First-principles data

We ran DFT-HSE06 on Al1 Ga1 In2 N4 (Amm2) (uniaxial strain ∥ [100]: +1%) and found that its V/N is 13.1 Å^3/atom.

We ran DFT-r2SCAN on Cd3Sn2Se2Te3 (C2/m) (-0.75% biaxial strain in the (001) plane) and found that its V/N is 27.7 Å^3/atom.